crystal, case, method, remark, log10 of the reverse reaction rate per site in s⁻¹ at unit coverages and 300 °C
surface reaction HCOOH(ads) → CHOH(ads) + O(ads) on Cp-covered Ru(0001) (1.3 Cp nm⁻²), 1.59 nm² of surface per periodic cell, harmonic transition-state theory on rev-vdW-DF2, this method missed its lab check on clean surfaces' barriers; an adsorbed state may be short-lived, 1.0